{"formula": "As4 Co1 F18", "sg": "P2_1/c", "xc": "r2SCAN+U+rVV10", "mean Bader basin volume (Co) [Å³]": 9.0, "mean Bader basin volume (As) [Å³]": 11.0, "mean Bader basin volume (F) [Å³]": 14.2}